First-principles data

| crystal | symmetry | method | theoretical band-gap energy [eV] |
|---|---|---|---|
| PdTe6V2 | C2/m | HSE | 0.00 |